Within r2SCAN+rVV10, Rb₂Ce₂DyS₆ (rubidium cerium dysprosium sulfide) in C2/m is found to have a distance between the nearest dysprosium and sulfur atoms of 2.74 Å, a distance between the nearest cerium and sulfur atoms of 2.78 Å and a distance between the nearest rubidium and sulfur atoms of 3.35 Å.
Rb₂NpO₂Br₄ in C2/m was studied in r2SCAN+U, where its net magnetic moment μ equals 0.00 μB per atom.
Within GW (G0W0 from r2SCAN), cubic perovskite lead titanate is found to have a computed bandgap energy of 2.96 eV.
Within r2SCAN+U shifted to the HSE06 gap, CuMg₃₀CrO₃₂ (copper magnesium chromium oxide) in P4/mmm is found to have a n⊥c (λ = 589 nm) of 1.70 and a refractive index for 589 nm light polarised parallel to the c-axis of 1.81.
WRhP₂ (tungsten rhodium phosphide) in P6₃/mmc was studied in DFT-r2SCAN, where its computed band-gap energy (incl. SOC) equals 0.00 eV.
RbMnRuCl₆ (rubidium manganese ruthenium chloride) in P312 was studied in r2SCAN+U+rVV10, where its electron effective mass equals 5.40 m₀.
the Sc-Mg-Ag compound ScMg₂Ag in F4̄3m was studied in DFT-r2SCAN, where its small-sphere absorption in water over the 400–700 nm range equals 21 μm²/μm³ and its small-sphere absorption in water over the 700–1350 nm range equals 6.6 μm²/μm³.
Within DFT-r2SCAN, Nb₂Co₆B (niobium cobalt boride) in Fm3̄m is found to have an average Bader volume per Nb atom of 12.4 Å^3, an average Bader volume per Co atom of 11.5 Å^3 and an average Bader volume per B atom of 6.8 Å^3.
Within DFT-r2SCAN, the Mg-Pd-In compound MgPdIn₄ in Cmcm is found to have a small-sphere absorption in water over the 400–700 nm range of 9.4 μm²/μm³ and a small-sphere absorption in water over the 700–1350 nm range of 2.5 μm²/μm³.
CaRhN (calcium rhodium nitride) in P4/mmm was studied in DFT-r2SCAN, where its C11 equals 110 GPa, its C12 equals 75.3 GPa, its C13 equals 54.7 GPa, its C33 equals 634 GPa, its C44 equals 34.3 GPa and its C66 equals 64.5 GPa.
Within DFT-r2SCAN, Pd4Cu5Si in P-1 is found to have a real part of the dielectric function at 633 nm of -9.8 and an imaginary permittivity ε″ at 633 nm of 18.
Within r2SCAN+rVV10, C₈H₂Cu₂O₆ in R3̄ is found to have a volume of 22.2 Å³/atom.
Within DFT-r2SCAN, V₂AlB₆ (vanadium aluminum boride) in P6/mmm is found to have a mean net atomic charge of V from Bader analysis of 1.30 e, a mean net atomic charge of Al from Bader analysis of 2.45 e and a mean net atomic charge of B from Bader analysis of -0.84 e.
Within DFT-r2SCAN, Y2S6O21 in P-1 is found to have an E_f of -1.87 eV per atom.
Ba₃Rh₂O₉ (barium rhodium oxide) in R3̄c was studied in DFT-r2SCAN, where its electric field gradient Vzz at Ba equals -2.22 ×10²¹ V/m², its asymmetry parameter η of the Ba EFG tensor equals 0.85, its Ba quadrupolar coupling constant CQ (absolute value) equals 12.7 MHz, its highest zero-field quadrupole resonance frequency of the Ba nuclei equals 7.06 MHz, its electric field gradient Vzz at Rh equals -1.47 ×10²¹ V/m² and its asymmetry parameter η of the Rh EFG tensor equals 0.00.
Sb3As in R-3m was studied in r2SCAN+rVV10, where its free-carrier plasma frequency equals 7.94 eV, its root-mean-square Fermi velocity equals 12.2 ×10⁵ m/s, its ρλ equals 10.3 ×10⁻¹⁶ Ω m², its ħω_p,min equals 7.84 eV, its largest principal plasma frequency equals 7.99 eV and its product of resistivity and electron mean free path along the most favourable axis equals 10.2 ×10⁻¹⁶ Ω m².
Within r2SCAN shifted to the HSE06 gap, MgOsF₆ (magnesium osmium fluoride) in R3̄ is found to have a long-wavelength index of refraction of 1.57, an optical permittivity ε_opt of 2.46, a real part of the complex refractive index at 589 nm of 1.61, a Δn(λ → ∞) of 0.016, a Δn(589 nm) of 0.038 and a direct optical absorption onset E_onset at 1 μm⁻¹ of 2.33 eV.
Within DFT-r2SCAN, Sr₄Bi₃F₁₇ (strontium bismuth fluoride) in P1 is found to have a computed bandgap energy of 5.44 eV.
CrSnSe₃ (chromium tin selenide) in R3̄ was studied in DFT-r2SCAN, where its electric field gradient Vzz at Cr equals -0.21 ×10²¹ V/m², its asymmetry parameter η of the Cr EFG tensor equals 0.00, its Cr quadrupolar coupling constant CQ (absolute value) equals 0.750 MHz, its highest zero-field quadrupole resonance frequency of the Cr nuclei equals 0.375 MHz, its electric field gradient Vzz at Sn equals 3.37 ×10²¹ V/m² and its asymmetry parameter η of the Sn EFG tensor equals 0.00.
SrCu₂Se₂ (strontium copper selenide) in I4/mmm was studied in DFT-r2SCAN, where its DOS effective mass md* of the conduction band equals 0.45 m₀, its CB effective density of states at 300 K equals 7.5e+18 cm⁻³, its spacing of the two lowest CBs equals 0.02 eV, its effective hole mass equals 1.9 m₀, its hole density-of-states effective mass equals 6.7 m₀ and its effective density of states in the valence band at 300 K equals 4.4e+20 cm⁻³.
Within DFT-r2SCAN, the Ca-Pd-Cu compound CaPd₃Cu₂ in P6/mmm (remark: metallic, and in good metals electrons carry most of the heat) is found to have a B/G ratio of 2.29, a longitudinal wave velocity of 4.89 km/s, a vt of 2.57 km/s, an average acoustic velocity of 2.87 km/s, a θD of 334 K and a lower limit of lattice thermal conductivity of 0.85 W/mK.
Within r2SCAN+U, K₂CuCoF₆ (potassium copper cobalt fluoride) in P4/mmm is found to have an E_f of -2.53 eV per atom.
Within r2SCAN+rVV10 shifted to the HSE06 gap, Ba₂SrB₂S₆ in C2/m is found to have a refractive index at 8° from [001] at a wavelength of 589 nm of 2.03, a nb(589 nm) of 2.29 and a refractive index at 589 nm nearly normal to the bc plane of 2.32.
Within DFT-r2SCAN, the Ca-Au-Sn compound Ca₃Au₂Sn₂ in C2/m is found to have a free-carrier plasma frequency of 3.36 eV, a root-mean-square Fermi velocity of 6.24 ×10⁵ m/s, a ρλ of 28.1 ×10⁻¹⁶ Ω m², a ħω_p,min of 2.18 eV, a largest principal plasma frequency of 4.69 eV and a product of resistivity and electron mean free path along the most favourable axis of 14.2 ×10⁻¹⁶ Ω m².